First-principles data

formula & space group & system & method & remark & result \\
\hline
La$_6$Zn$_4$CdSi & #65 & - & PBEsol & - & volume per atom 26 A^3/atom \\
U$_2$NiAgSn$_2$ & #187 & - & PBEsol & - & electronic DOS in a window of about ±0.2 eV centered on the Fermi energy 1.506 states/eV per atom; spin polarization around the Fermi energy 41.89 %; maximum atom-resolved spin moment 1.861 μB \\
IrGa$_4$Al & #140 & -3.6% biaxial strain in (001), no Poisson relaxation & r2SCAN & - & strain energy per atom 33.27 meV/atom; average in-plane stress (tensile positive) -9.806 GPa \\
NbPO5 & P4/nmm & - & HSE06 & - & calculated direct band gap 5.289 eV \\
CrRh & Pm-3m & - & PBEsol & - & structural energy difference relative to the Pmma form 237.3 meV/atom; Poisson's ratio (Voigt–Reuss–Hill average) 0.379 \\
C3HClTe3 & P21/c & at 4 GPa & r2SCAN+D3(BJ) & - & direction-averaged hole mass m$_h$ (harmonic mean) 1.178 m_0 \\
Sc4CoRu3C8 & I-42m & at 6 GPa & HSE06 & - & volume per atom 11 A^3/atom \\
Mn$_2$Ir$_4$GaAl & #123 & - & PBEsol & doubtful & MAE (positive for easy axis) 0.038 meV/atom; K$_{MCA}$ (> 0 for an easy axis) 0.451 MJ/m³ \\
NbIr & P4/mmm & +2% uniaxial strain along [001], other dimensions held & HSEsol & - & electronic DOS in a window of about ±0.2 eV centered on the Fermi energy 0.627 states/eV per atom; mean magnitude of the group velocity on the Fermi surface 8.379 10⁵ m/s \\
C$_{16}$H$_{11}$BrO & #14 & 1.5 GPa & rVV10 & - & direction-averaged hole mass m$_h$ (harmonic mean) 3.100 m_0 \\
Zr$_2$Co$_3$Ni & #166 & ε$_{biax}$ = -0.75% in the (10-10) plane & r2SCAN & - & volume per atom 13 A^3/atom \\
Sr4ZnCdSi4O2S12 & P-4 & +3% uniaxial strain along [100] & r2SCAN+D3(BJ)-ATM & - & effective mass of electrons 0.39 m_0 \\
Pd$_6$AlSb & #38 & - & r2SCAN+SOC & doubtful: it includes the strain energy of another functional's geometry & configurational energy (P4/mmm ordering taken as zero) 2.710 meV/atom \\
Sr$_2$Cu$_2$CdGe$_3$ & #38 & - & OFR2 & doubtful: it includes the strain energy of another functional's geometry & formation enthalpy -0.4 eV atom⁻¹ \\
Ca$_2$Ga$_2$O$_5$ & #46 & ε$_{biax}$ = -2% in the (001) plane & PET-OMat-S (machine-learned potential) & - & strain energy per atom 8.485 meV/atom; average in-plane stress (tensile positive) -5.582 GPa \\
YCu$_2$Sn$_2$ & #129 & ε$_{biax}$ = +1% in the (001) plane & HSE06 & - & volume per atom 21 A^3/atom \\